Calculated properties

## ThGeSe [I4/mmm]
PBEsol with the coupling to phonons results
γ: 2.48 mJ/(mol K²)